r2SCAN gives LuRh in Pm-3m a Fermi velocity (RMS average) of 7.30 10⁵ m/s, a plasma energy along the a direction of 4.98 eV, a Drude plasma frequency for E ∥ b of 4.98 eV and an ωp,c of 4.98 eV. r2SCAN gives ScNiAl intermetallic in Cmcm, #63 a Fermi velocity (RMS average) of 3.78 10⁵ m/s. r2SCAN predicts that AcAl2 intermetallic in Fd-3m, #227 has a Fermi velocity (RMS average) of 5.40 10⁵ m/s, a plasma energy along the a direction of 4.10 eV, a Drude plasma frequency for E ∥ b of 4.10 eV and an ωp,c of 4.10 eV. r2SCAN gives hafnium cobalt silicide (HfCo2Si2) in I4/mmm, #139 a Fermi velocity (RMS average) of 5.04 10⁵ m/s, a plasma energy along the a direction of 3.77 eV, a Drude plasma frequency for E ∥ b of 3.77 eV and an ωp,c of 5.68 eV. r2SCAN gives TiNbAl2 intermetallic in I4/mmm, #139 a Fermi velocity (RMS average) of 4.79 10⁵ m/s, a plasma energy along the a direction of 4.67 eV, a Drude plasma frequency for E ∥ b of 4.67 eV and an ωp,c of 4.98 eV. r2SCAN predicts that calcium cobalt silicide (CaCo2Si2) in I4/mmm, #139 has a Fermi velocity (RMS average) of 5.55 10⁵ m/s, a plasma energy along the a direction of 3.72 eV, a Drude plasma frequency for E ∥ b of 3.72 eV and an ωp,c of 4.91 eV. r2SCAN gives SrNi2Al3 intermetallic in Cmcm, #63 a Fermi velocity (RMS average) of 4.19 10⁵ m/s, a plasma energy along the a direction of 3.32 eV, a Drude plasma frequency for E ∥ b of 3.27 eV and an ωp,c of 3.52 eV. r2SCAN predicts that praseodymium ruthenium silicide (PrRu2Si2) in Fddd, #70 has a Fermi velocity (RMS average) of 3.75 10⁵ m/s, a plasma energy along the a direction of 3.98 eV, a Drude plasma frequency for E ∥ b of 2.65 eV and an ωp,c of 3.12 eV.